Calculated properties

thermal ALD recipe for Rh on Rh(211) that doses dicarbonyl(cyclopentadienyl)rhodium(I), O₃ and H₂ in that order, doses: 10 Pa for 2 s then 100 Pa for 10 s then 100 Pa for 10 s, with 5 s purges | a mean-field microkinetic model on rev-vdW-DF2 (worse than guessing on published processes) (remark: this model missed its lab check; every site acts as a step edge in the model; the precursor already loosens a ligand as it lands; the model has no sink for the precursor's carbon, so any that stays limits growth; saturation is unsure, as dense layers rebuild the surface; no growth of Rh; that may be false, as this functional puts deposition too far uphill) | net GPC (Rh, 100 °C) 0.00 atoms/nm²